Computed values

| formula | symmetry | case | functional | remark | result |
|---|---|---|---|---|---|
| amorphous 2:1:2 indium-gallium-zinc oxide | - | O atom (bonded to 3 In and 1 Zn; 3.12 Å from the defect) at interstitial H (charge -1; as a hydroxyl; nearest metals In at 2.6 Å, In at 2.6 Å, Zn at 2.7 Å, Zn at 2.8 Å and Zn at 3.0 Å) | DFT-r2SCAN | not checked against measurements; a learned potential made the glass; it may ionize in a larger cell; metals trap two of the electrons, and in HSE06 such forms are almost never as stable as charge +1; includes a lasting rearrangement of the glass; without the cell's charged background, about 0.2 eV higher per unit of positive charge; with the core hole its sign may differ | ΔE_B(O 1s, initial state) with respect to the pristine-film O average 0.00 eV; initial-state O 1s core-level shift (CLS) from the same atom's binding energy in the pristine structure -0.12 eV |
| IGZO | P2/m | Sn_Ga-Fᵢ, no cation disorder, lowest-energy defect geometry at each charge | DFT-r2SCAN | the supercell may bias an open shell's anisotropy; not checked against measurements | lowest eigenvalue of the elastic dipole tensor in charge state +1, with the Fermi level at the VBM (positive for lattice expansion) 18.9 eV; elastic dipole tensor, middle principal component, q = +1, E_F at VBM, positive if the defect expands the lattice 20.2 eV; highest principal component of the elastic dipole tensor, P_max (charge state +1, Fermi level at the valence band maximum, positive for expansion of the host) 23.1 eV |
| amorphous 2:1:1 indium-gallium-zinc oxide | - | H on metal at an O vacancy holding one H (charge -1; with two electrons trapped on metals) | DFT-r2SCAN | such values missed their lab check, which had only other elements; a learned potential made the glass; most sites may ionize in a larger cell; some sites aren't minima in HSE06; some sites include a lasting rearrangement of the glass; most sites are probably less stable than at charge +1 | absolute ²H quadrupole coupling constant C_Q, averaged over 17 sites 0.059 MHz; smallest absolute ²H quadrupole coupling constant C_Q among 17 sites 0.030 MHz; highest absolute value of C_Q(²H) across 17 sites 0.093 MHz; variability (1 SD) in the magnitude of the ²H QCC (C_Q) across 17 sites 0.019 MHz; size of the quadrupole coupling C_Q of ²H (mean over the 4 sites where it's bonded to 1 In and 1 Ga) 0.064 MHz; size of the quadrupole coupling C_Q of ²H (mean over the 5 sites where it's bonded to 1 In and 1 Zn) 0.060 MHz |
| cobalt | P6₃/mmc | isolated [101̄0] wire in vacuum, 0.56 nm in diameter,, 10-atom repeat unit | r²SCAN on rescaled PBEsol geometries | a lower magnetic state may have been missed | highest atom-resolved magnetic moment 2.10 μB; algebraically smallest magnetic moment on any atom (largest moment defined as positive) 1.95 μB; net total of the atom-resolved magnetic moments (10-atom cell) 20.12 μB |
| amorphous In-Ga oxide (In:Ga = 3:1) | - | O atom (bonded to 3 In; 2.96 Å from the defect) at an O vacancy holding one H (charge -1; as H on metal; the missing O was bonded to 3 In and 1 Ga; nearest metals Ga at 1.3 Å, In at 1.7 Å, In at 2.6 Å, In at 2.6 Å and In at 3.7 Å) | LAK on r²SCAN geometries | such values missed their lab check; a learned potential made the glass; metals trap two of the electrons, and in HSE06 such forms are almost never as stable as charge +1 | ¹⁷O quadrupolar coupling constant C_Q 4.40 MHz |
| gaseous dicobalt octacarbonyl (Co2(CO)8) | - | O atom (bonded to C; O-C 1.14 Å; one of 6 alike), molecule in vacuo | PBEsol ΔSCF on r²SCAN+rVV10 geometries | - | O 1s binding energy (referenced to the vacuum level, calibrated to one measured line) 540.14 eV; O 1s core-level shift with respect to O bound to 2 H atoms in gaseous H₂O 0.24 eV |
| β-Si3N4(0001) with 6.0 NH2 and 6.0 NH per nm² | - | band of the scissor of NH2 bonded to Si (4 modes per cell) at the reacting site before the step N-H* + SiMe3(NMe2) → N-SiMe2(NMe2)* + CH4, 1.5 nm² cell | DFT-PBEsol | such values missed their lab check in r2SCAN+rVV10 | intensity-weighted mean harmonic frequency 1442 1/cm |
| the gas-phase dissociation Sn(CH2Ph)Cl3 → Sn(CH2Ph)Cl2 + Cl | - | - | PBE0-D3(BJ)//ωB97X-D3(BJ) | not checked against measurements | bond dissociation energy at 0 K 3.57 eV |
| single Ge-for-Pt substitution 1.0 Å under the terminating Si plane of PtSi(011) | - | lattice constants ordered b < a < c, germanium displaced from the site upon relaxation | RPBE on rescaled rev-vdW-DF2 geometries | the same calculation in rev-vdW-DF2 missed its lab check on pure metals | Ge-for-Pt substitution energy vs. solid germanium and platinum 1.78 eV; impurity segregation energy, E(this site) − E(same site type 4.0 Å deep) -1.33 eV |
| the gas-phase dissociation IrBr4 → IrBr3 + Br | - | - | ωB97M-V//ωB97X-D3(BJ) | not checked against measurements; a ground state's spin is unsure | bond dissociation energy at 0 K 1.67 eV |
| clean Si(001)-2×1 | - | band of the scissor of SiH2 bonded to two Ge (one mode per cell) at the reacting site after the step SiH2(g) → SiH2* (at the two atoms of one dimer (bare Ge and bare Ge)), 2.4 nm² cell | r²SCAN+rVV10 | not checked against measurements; this method's intensities are noisy on Si and Ge, and weak ones by twofold or more; the product may have lower forms | integrated IR absorption intensity per cell, polarised along the surface normal 56 km/mol |
| Pca2_1 ZrO₂ (011) slab in vacuum (8 cation layers) | - | polar c axis, 1 O replaced by 2 Cl apiece on each surface per 38 Å² cell, faces labeled by the as-cut polarization | PBEsol on r²SCAN+rVV10 geometries | not checked against measurements; the film left that phase as it relaxed, and what it became depends on the search; rough, as the bare film leaves this phase | substitution energy per O replaced with 2 Cl, relative to the clean slab, with HCl as reactant and H₂O as by-product (negative if exothermic) -1.479 eV |
| rutile TiO₂ with 1 Ti replaced by Zn and 2 by Ta in a supercell of 8 formula units | - | lowest arrangement found, stress-free, space group Immm | DFT (LDA) | not checked against measurements | computed VBM–CBM gap 2.04 eV |
| the second transition state in the aqueous oxidation of the Si-Si bond of SiF-Si across the dimer of a nine-atom cage cut from Si(100) and capped with H (a cluster model of silicon) by peracetic acid | - | 3 further explicit waters, etchant at 1 mol/L, multistep oxidation; at this point: Si-O forms, Si-Si breaks, O-O breaks and 2 H transfers | ωB97M-V/SMD//B3LYP-D4 | - | Wiberg bond index of the Si–Si bond to the leaving group 0.76; net atomic charge of the silicon centre from intrinsic atomic orbitals 0.79 e; IAO partial charge of the leaving silicon atom -0.03 e |
| gas-phase dissociative ionization e⁻ + SiMe3I → SiMe3 + I⁺ + 2 e⁻ | - | - | B2GP-PLYP-D3(BJ)//ωB97X-D3(BJ) | not checked against measurements | thermodynamic threshold energy at 0 K 13.78 eV |
| Na₂CdSn | P6₃/mmc | cell and coordinates from the r²SCAN meta-GGA | HSE06 + Boltzmann transport with a constant mean free path | not checked against measurements; its Fermi surface is small, so slight doping could change this greatly | transverse ordinary magnetoresistance Δρ/ρ_0 (three-axis mean, B × mean free path = 100 T·nm) 8.8 %; transverse ordinary magnetoresistance Δρ/ρ_0 (three-axis mean, B × mean free path = 1000 T·nm) 260 %; orbital contribution to the longitudinal magnetoresistance at Bλ = 100 T nm, averaged over x, y and z 0.33 %; orbital contribution to the longitudinal magnetoresistance at Bλ = 1000 T nm, averaged over x, y and z 4.3 % |
| O2 adsorbed on Rh(111) precovered with 1.3 acac per nm² | - | 1.57 nm² cell, acac: acetylacetonate | rev-vdW-DF2 | - | net QTAIM charge on the adsorbate -0.78 e; work function change upon adsorption, ΔΦ 0.13 eV; ω_max of the adsorbate (harmonic) 675 1/cm |
| gas-phase protolysis Rh(CH2CHCHCH2)Cp + HCOOH → Rh(CH2CHCHCH2)(HCOO) + CpH | - | - | ωB97M-V//ωB97X-D3(BJ) | this method missed its lab check on activation energies | enthalpy of the singlet transition state relative to the separated reactants at 298 K 115.2 kJ/mol |
| baddeleyite-type hafnium oxide | - | point defect Au_Hf, net magnetization 0 μB (q = -3), 1 μB (q = -4) | DFT-r2SCAN | it has rearranged away from the named sites; one charge is never the lowest (negative U); this method missed its lab check | charge-state transition level (3-/4-) referenced to the VBM 4.57 eV; charge-state transition level (3-/4-) under the CBM 0.02 eV |
| •N=Si2 center near the interface of Si₃N₄ on Si(111) | - | a-Si₃N₄ side of interface 1, d = 0.8 Å | TASK | one site in one model; a nearby site is lower; a lower state of another sort isn't counted; the same calculation in HSE06 missed its lab check | U_eff (q = 0) 1.87 eV |
| wurtzite AlN co-doped with Mg (16.7% of cation sites) and Hf (16.7% of cation sites) | - | (0001) thin film under -1% biaxial strain, one quasirandom Al₃₂Mg₈Hf₈N₄₈ supercell, monodomain state | DFT-r2SCAN | not checked against measurements | 33 component of the piezoelectric stress tensor e 1.97 C/m2; 31 component of the piezoelectric stress tensor e -0.68 C/m2; 15 component of the piezoelectric stress tensor e -0.34 C/m2; effective thin-film piezoelectric coefficient e31,f -1.60 C/m2 |
| interstitial H near the amorphous-SiO₂-on-amorphous-InGaZnO₄ interface (model 2) | - | d = 0.4 Å from interface 2 into a-SiO₂, bonding: 1 O (q = +1), 1 Zn (q = -1) | DFT-HSE06 | one site in one model; the H stays a proton, with its electrons on the stack's own atoms | integrated spin density in charge state 0 1 μB; shortest bond length of the H atom, to O, charge state 0 0.989 Å; IAO-based partial atomic charge on H at total charge 0 0.31 e; largest Hirshfeld atomic magnetic moment, on Zn, in charge state 0 0.50 μB |
| bare tungsten(110) | - | reaction Hf(OtBu)4 → Hf(OtBu)3* + OtBu* (Hf(OtBu)4 = tetrakis(tert-butoxo)hafnium), in-plane cell area 1.48 nm² | r²SCAN+rVV10 | crowded by its periodic images | Bader partial charge on the reacting W atom in the transition-state structure 0.40 e; Bader partial charge on the reacting Hf atom in the transition-state structure 2.08 e; Bader partial charge on the reacting O atom in the transition-state structure -1.17 e |
| SiO₂(101) (α-cristobalite, 4.9 NH₂/nm²) | - | band of the antisymmetric Si-C stretch of CH3 bonded to Si (mixed with the rock of CH3 bonded to Si; symmetric Si-N stretch of NH bonded to two Si; the higher in wavenumber of 2 such; one mode per cell) at the reacting site after the step N-H* + SiMe3(NMe2) → N-SiMe3* + HNMe2, 1.6 nm² per periodic cell | DFT-PBEsol | such values missed their lab check in r2SCAN+rVV10; one of several forms of this termination; the product may have lower forms | band position (harmonic approximation) 711 1/cm |
| Co(CH3C(O)CHC(CH2)O)(acac)2 adsorbed on Si-terminated CoSi2(111) | - | acac: acetylacetonate | rev-vdW-DF2 | some starts fell apart, so it may be short-lived | shortest Co(adsorbate)–Co(surface) bond length 2.71 Å; d(Co_ads–Si_surf), shortest 2.81 Å; d(C_ads–Si_surf), shortest 2.00 Å; d(O_ads–Si_surf), shortest 1.74 Å; longest C-C bond length in the adsorbate 1.51 Å; maximum Co-O bond length within the adsorbate 2.00 Å |
| hydrogenated amorphous carbon (a-C:H, 36 at.% H, C₉₆H₅₄ cell) | - | reaction C=C + H2O → C(OH)-CH of one molecule with one C=C bond, at one 1.35 Å bond picked for a low transition state, with the attacked C bonded to 3 C, and the double bond's other C to 3 C at angles of 109° and 115° to the bond, before the molecule comes | r²SCAN+rVV10 | the glass is a bond-switching model | partial charge of the attacked carbon from Bader analysis 0.01 e; Bader charge of the double bond's other C -0.12 e |
| the reaction C2H2* → 2 CH* on Ru(0001) precovered with 3.9 O per nm² | - | 1.02 nm² cell | harmonic transition-state theory on rev-vdW-DF2 | this method missed its lab check on clean surfaces' barriers; any barrier to entering the layer is left out | log10 of the unblocked reaction probability per gas-surface encounter at 300 °C (no blocking by the layer) 0.0 |
| single-layer GaSe capped with an antiparallel PtSe₂ monolayer in the AbbA CbA arrangement | - | stacking order: bottom → top, anions: uppercase, in-plane lattices: strained to match | optB86b-vdW | not checked against measurements | electrostatic potential offset between vacuum plateaus (top minus bottom) -213.6 mV; interlayer shear frequency ω_S in the rigid-layer model 16.4 1/cm; rigid-layer LBM frequency 23.0 1/cm |
| the aqueous cleavage of the Si-N bond of Si(NH2)2(OH)-N(SiH3)2 (a cluster model of silicon nitride) by HF2⁻ | - | 3 further explicit waters, etchant at 1 mol/L, associative path | PBE0-D3(BJ)/SMD//B3LYP-D4 | this method missed its lab check | Gibbs free energy of the reactant complex relative to the separated reactants at 25 °C 10.4 kJ/mol; Gibbs free energy change at 25 °C from the separated reactants to transition state 1 (Si-F bond-forming step) 40.5 kJ/mol; relative Gibbs energy of intermediate 1 (adduct, 25 °C, separated reactants = 0) -12.6 kJ/mol; relative free energy at 25 °C of the adduct formed as the second intermediate, with the sum of the isolated reactants set to zero 27.0 kJ/mol; Gibbs free energy of TS3 (H transfer) relative to the separated reactants at 25 °C 46.1 kJ/mol; Gibbs energy ΔG at 25 °C of the third intermediate (an adduct) referenced to infinitely separated reactants 41.2 kJ/mol |
| amorphous SiBCN with 8% H (modelled as Si28B24N54C8H10) | - | reaction Si-N + H2 → Si-H + H-N of one molecule with one Si-N bond, at one 1.9 Å bond picked for a low product, with the attacked Si bonded to 3 N and 1 C, and the leaving N to 1 B and 2 Si at angles of 103° and 154° to the bond | PBE0-D3(BJ) on r²SCAN+rVV10 geometries | barely checked against measurements; the glass is a bond-switching model; other bonds change too; this glass's gap and easiest reactions may be those of defects; probably about 0.2 eV too low, to judge by coupled cluster on molecules | saddle-point energy (isolated molecule + pristine glass taken as zero) 1.46 eV; ΔE‡ relative to the molecule's lowest minimum beside the bond 0.14 eV |
| protonolysis reaction Al(CH₃)₂Cl + (CH₃)₂NNH₂ → Al(CH₃N(CH₃)NH)(CH₃)₂ + HCl in the gas phase | - | - | collision-limit rate theory on PBE0-D3(BJ)//ωB97X-D3(BJ) | the same calculation in ωB97M-V missed its lab check on rates; no saddle was found, and the real rate may be far lower; the pair may be trapped as a complex | common logarithm of an upper bound on the second-order rate coefficient in cm³ molecule⁻¹ s⁻¹ at 100 °C in the infinite-pressure limit -20.9; common logarithm of an upper bound on the second-order rate coefficient in cm³ molecule⁻¹ s⁻¹ at 200 °C in the infinite-pressure limit -18.8; common logarithm of an upper bound on the second-order rate coefficient in cm³ molecule⁻¹ s⁻¹ at 300 °C in the infinite-pressure limit -17.4; common logarithm of an upper bound on the second-order rate coefficient in cm³ molecule⁻¹ s⁻¹ at 400 °C in the infinite-pressure limit -16.4 |
| Be-substituted rocksalt MgO (4 Be_Mg per 16-f.u. cell) | - | single quasirandom supercell, space group P1, (111) film with in-plane lattice fixed to that of TiN | r²SCAN+rVV10 | not checked against measurements; for one orientation of the dopants | E(strained) − E(stress-free) 9.9 meV per formula unit; average biaxial stress (+ tensile, − compressive) 5.3 GPa; biaxial strain ε (ε > 0 for tension) 1.64 % |